PbBrF (001) (P4/nmm)/Si (110) (Fd$\bar{3}$m) stack, fit 2 | r2SCAN+rVV10 with HSE06 band edges | valence offset (film less substrate) -2.19 eV | conduction offset (film less substrate) -0.0438 eV
MoSTe/InSe vdW heterojunction | HSE06 with r2SCAN's spin-orbit shift | calculated lower sheet's gap 2.39 eV | calculated upper sheet's gap 1.49 eV
AlTi$_{4}$N$_{3}$ (0001) (P6$_{3}$/mmc) on a TlErS$_{2}$ (0001) (R$\bar{3}$m) substrate | r2SCAN+rVV10 (remark: this method failed a lab check: work of separation) | work of separation 0.909 J/m²
film of Ag (111) (Fm$\bar{3}$m) on Tb$_{2}$O$_{2}$Te (103) (I4/mmm) | r2SCAN+rVV10 with HSE06 band edges (remark: this method failed a lab check: a barrier's change between two metals on one substrate; 4f levels left out) | electron barrier 0.726 eV | hole barrier 1.04 eV